Computed values

| crystal | symmetry | system | theory | result |
|---|---|---|---|---|
| Ta5Mn4Ir | P4/mmm | +1.2% uniaxial strain along [110] | HSE06 | N(E) within ~0.2 eV of EF 0.411 states/eV per atom |
| MgGa2SnN4 | Pmm2 | - | HSE06 | calculated density 5.574 g/cm³; mean NN distance 1.969 Å |
| TiMnPd6 | P4/mmm | - | r²SCAN | E_form -0.54 eV per atom |
| Bi2CN2O2 | P-3m1 | - | DD-PBE0 | calculated minimum vertical band gap 3.333 eV |
| Zn3S2Se | P63mc | 6 GPa | HSE06 | calculated band-gap energy 3.15 eV |
| Ge4SiC3 | Pmm2 | - | r²SCAN+rVV10 | calculated band-gap energy 0.33 eV |
| IrAg7 | Fm-3m | at 6 GPa | LDA | N(E) within ~0.2 eV of EF 0.404 states/eV per atom |
| Pt2Ni3Al5 | C2/m | biaxial ε∥ = +1.5%, (001) plane | PBEsol | N(E) within ~0.2 eV of EF 0.389 states/eV per atom; strain-induced change in total energy 5.533 meV per atom; average in-plane normal stress (+ tensile, − compressive) 4.586 GPa |